Simulation summary

AuGa in #62
functional: HSE06
calculated electronic band gap: 0.00 eV
lab value: band gap 0 eV (B31, a metal, no gap)

K<sub>4</sub>Mg<sub>4</sub>As<sub>2</sub>BiSb in #107
functional: HSE06
electron band mass: 0.15 m0